Computed values

| Formula | Space group | Case | experiment | Theory | Remark | Result |
|---|---|---|---|---|---|---|
| ScTe₂ | Immm | - | - | r2SCAN | - | formation enthalpy -1.1 eV atom⁻¹ |
| Ni₇PtSi₈ | Cm | - | - | revTPSS | - | DOS within ~0.4 eV of E_F 0.290 states/eV per atom |
| C₂H₂N₂S₂ | Pbca | pressure: 3 GPa | - | HISS | doubtful: the cells may differ in a second way, such as a distortion that only some of them made, so their differences needn't come from the stated change | calculated bandgap 4.1 eV |
| Bi₂S₂Se | Immm | - | - | r2SCAN | - | m_h* (harmonic average over directions) 0.257 mₑ |
| Sc6MnTeSe | P-62m | - | - | PBEsol | - | magnetization M 0.0 μ_B/atom |
| Rb₂TeBr₂Cl₂I₂ | C2/m | uniaxially strained by -1.5% along [010] | - | HSE06 | - | maximum distance from I to its first-shell neighbors 2.928 Å; average strain perpendicular to the loading direction 0.609 % |
| SnPbTe₂ | P1̄ | ordered P1̄ structure | - | PBEsol | - | energy per atom referenced to the C2/m atomic arrangement 0.911 meV atom⁻¹ |
| CoAl5 | P-3m1 | on the lattice of PtAl5 | - | MS-PBEl | - | magnetization M 0.1 μ_B/atom |
| Ni₈Co₄Fe | C2/m | pressure: 6 GPa | - | r2SCAN | - | DOS within ~0.4 eV of E_F 0.866 states/eV per atom; spin polarization near the Fermi level -67.82 %; largest single-site spin moment (m_max) 2.986 μ_B |
| C₂N₂Se | Pbca | - | - | N12 | - | m_h* (harmonic average over directions) 2.059 mₑ |
| NiCrF₆ | R3̄ | -1% (0001) biaxial strain | - | LDA | - | magnetization M 0.0 μ_B/atom |
| LiSrSb | P6₃/mmc | - | - | WC | - | wavenumber of the lowest-lying optical phonon at the Brillouin zone centre (negative if imaginary) 64.74 cm^-1 |
| SnCdP₂ chalcopyrite | - | +2% (100) biaxial strain | unstrained SnCdP2 (chalcopyrite, I-42d): band gap = 1.17 eV (direct, lowest interband transition A) | B3PW91 | - | calculated bandgap 1.3 eV |
| MnTe₂ | R3̄m | - | - | LDA | - | calculated bandgap 0.0 eV |
| Co₄Ge | C2/c | - | - | r2SCAN | - | DOS within ~0.2 eV of E_F 0.618 states/eV per atom; spin polarization near the Fermi level -49.77 %; largest single-site spin moment (m_max) 1.822 μ_B |
| InAlTeS₅ | P1 | - | - | PBEsol | doubtful | m_h* (harmonic average over directions) 1.677 mₑ |